DFT results

Q: What does DFT (LDA) give for orthorhombic GePbMg2O4 [Pmm2, orthorhombic] (remark: doubtful: it includes the strain energy of another functional's geometry)?
A: The E_f is -1.95 eV atom⁻¹.